Simulation summary

initially bare TiN(100), with N replaced by 2 O at 8.4 per nm², recoil ejection of TiO from the surface, outward-normal kick to the whole TiO group incl. shared ligands, 3 Ti-O and 1 O-Ti bonds to the surface, Ti 0.61 Å below the highest atom, 0.71 nm² cell, 0 K / r²SCAN+rVV10 on r²SCAN geometries (remark: not checked against measurements) / unrelaxed binding energy of TiO (cost of removal as a neutral unit, all atoms fixed): 13.60 eV
(100)-oriented Ge slab with a 2×1 reconstruction and every dimer atom singly terminated by H, recoil ejection of GeH from the surface, group recoil of GeH at polar 25° from the outward normal, random open azimuth, Ge of the group 1.45 Å below the topmost atom with 3 bonds to surface Ge atoms, 1.28 nm² slab cell, 0 K / RPBE on r²SCAN geometries (remark: the same calculation in r2SCAN missed its lab check on differences between elements' cohesive energies) / unrelaxed binding energy of GeH (cost of removal as a neutral unit, all atoms fixed): 4.89 eV
Si(100)-(2×1), with one H on each dimer atom, then modified (added HF: 3.4 per nm²), recoil ejection of F from the surface, kick along the outward normal to the F atom, which has 1 F-Si bond to the surface and is outermost, 1.18 nm² cell at 0 K / r²SCAN (remark: this method missed its lab check on differences between elements' cohesive energies) / energy required to fully detach neutral F without re-optimisation of any atomic positions: 6.74 eV
N/Mo(110) at a coverage of 4.8 atoms/nm², recoil ejection of N from the surface, outermost surface N, 3-fold coordinated to Mo, kicked straight out along the normal, lateral cell area 0.84 nm², 0 K / r²SCAN (remark: this method missed its lab check on differences between elements' cohesive energies) / energy required to fully detach neutral N without re-optimisation of any atomic positions: 7.15 eV
slab of Si₀.₅Ge₀.₅(100)-(2×1) with each dimer atom capped by a single H and HF subsequently added at an areal density of 4.9 nm⁻², recoil ejection of H from the surface, H bonded to 1 surface Ge atom and 0.91 Å lower than the highest atom, initial velocity along the outward normal, 1.22 nm² supercell, T = 0 K / r²SCAN+rVV10 on r²SCAN geometries (remark: not checked against measurements) / energy required to fully detach neutral H without re-optimisation of any atomic positions: 3.43 eV
H/W(110) at a coverage of 4.7 atoms/nm², recoil ejection of W from the surface, W kicked along the outward surface normal, bonded to the surface by 10 W-W and 2 W-H bonds, 1.11 Å beneath the topmost atom, 0.85 nm² supercell, T = 0 K / RPBE on r²SCAN geometries (remark: the same calculation in r2SCAN missed its lab check on differences between elements' cohesive energies; the free atom's calculated spin isn't the real one's) / energy required to fully detach neutral W without re-optimisation of any atomic positions: 9.59 eV
rearranged form of amorphous HfO2 with F, recoil ejection of F from the surface, kick along the outward normal to the F atom, which has 1 F-Hf bond to the surface and is outermost, 1.19 nm² cell at 0 K / RPBE on r²SCAN geometries (remark: not checked against measurements; a learned potential made the glass) / energy required to fully detach neutral F without re-optimisation of any atomic positions: 7.03 eV
α-Al₂O₃(0001), clean to start with, with oxygen replaced by 2 chlorine atoms at 2.9 per nm², recoil ejection of AlCl from the surface, kick along the outward normal to the group fragment of 1 Al and 1 Cl as a whole with ligands that it shared with its neighbours, which has 3 Al-O and 1 Cl-Al bonds to the surface and whose Al lies 2.31 Å below the highest atom, 1.37 nm² cell at 0 K / PBEsol on r²SCAN geometries (remark: not checked against measurements) / frozen-atom removal energy (to take neutral fragment of 1 Al and 1 Cl far away with every atom frozen): 11.80 eV
reconstructed OH-terminated a-InGaZnO₄ surface, recoil ejection of H from the surface, primary knock-on atom H in the topmost position, 1 H–O bond to the slab, directed along the normal toward vacuum, 1.16 nm² cell, 0 K / r²SCAN+rVV10 on r²SCAN geometries (remark: not checked against measurements; a learned potential made the glass) / energy required to fully detach neutral H without re-optimisation of any atomic positions: 5.15 eV
O/Al(100) at a coverage of 0.8 atoms/nm², recoil ejection of O from the surface, outermost surface O, 3-fold coordinated to Al, kicked straight out along the normal, lateral cell area 1.27 nm², 0 K / r²SCAN+rVV10 on r²SCAN geometries (remark: the same calculation in r2SCAN missed its lab check on differences between elements' cohesive energies) / energy required to fully detach neutral O without re-optimisation of any atomic positions: 7.51 eV
hydroxylated anatase TiO2(001), with 4.7 terminal OH per nm², recoil ejection of H from the surface, primary knock-on atom H in the topmost position, 1 H–O bond to the slab, directed along the normal toward vacuum, 1.28 nm² cell, 0 K / PBEsol on r²SCAN geometries (remark: not checked against measurements) / energy required to fully detach neutral H without re-optimisation of any atomic positions: 5.55 eV
β-Si3N4(0001) with 6.0 NH2 and 6.0 NH per nm², then modified (NH2 replaced by Br: 0.7 per nm²), recoil ejection of Br from the surface, Br bonded to 1 surface Si atom and 0.28 Å lower than the highest atom, initial velocity along the outward normal, 1.50 nm² supercell, T = 0 K / HSE06 on r²SCAN geometries (remark: not checked against measurements) / energy required to fully detach neutral Br without re-optimisation of any atomic positions: 4.25 eV